DFT results

Compound, Space group, System, Method, Work function Φ [eV]
CaFeO3, P21/c, "(10-1) surface, ending in 2 O over O", r2SCAN meta-GGA, 5.65
La₄Au₃Ge(001), Pmm2, "top layer La, then Au and Au", r2SCAN meta-GGA, 2.69
Ti₆Pb₂O(101̄1), P3̄m1, "top layer half a layer of Pb, then 2 Ti", r2SCAN meta-GGA, 4.11
Pd₃Ga₇(100), Im3̄m, "top layer PdGa₂ (out of PdGa₄), then Pd₄Ga₄", r2SCAN meta-GGA, 4.26